Computed values

Sr2CaGa (space group I-4); r²SCAN; plasma energy: 1.14 eV; root mean square (RMS) electron velocity on the Fermi surface: 1.93 ×10⁵ m/s; resistivity–mean free path product (ρλ): 79.1 ×10⁻¹⁶ Ω m²; minimum plasma energy ħω_p: 1.07 eV; largest principal plasma frequency: 1.27 eV; ρλ product along the best axis: 64.3 ×10⁻¹⁶ Ω m²
CrFe14Zn (space group Cmmm); r²SCAN; plasma energy: 4.08 eV; root mean square (RMS) electron velocity on the Fermi surface: 3.83 ×10⁵ m/s; resistivity–mean free path product (ρλ): 13.7 ×10⁻¹⁶ Ω m²; minimum plasma energy ħω_p: 3.96 eV; largest principal plasma frequency: 4.24 eV; ρλ product along the best axis: 12.5 ×10⁻¹⁶ Ω m²
Pt2RhS6 (space group C2/m); r2SCAN+rVV10; plasma energy: 1.94 eV; root mean square (RMS) electron velocity on the Fermi surface: 2.74 ×10⁵ m/s; resistivity–mean free path product (ρλ): 38.2 ×10⁻¹⁶ Ω m²; minimum plasma energy ħω_p: 1.16 eV; largest principal plasma frequency: 2.44 eV; ρλ product along the best axis: 24.8 ×10⁻¹⁶ Ω m²
Ba2CuSb3 (space group Fmmm); r2SCAN+rVV10; plasma energy: 2.43 eV; root mean square (RMS) electron velocity on the Fermi surface: 4.98 ×10⁵ m/s; resistivity–mean free path product (ρλ): 44.0 ×10⁻¹⁶ Ω m²; minimum plasma energy ħω_p: 1.18 eV; largest principal plasma frequency: 2.96 eV; ρλ product along the best axis: 32.3 ×10⁻¹⁶ Ω m²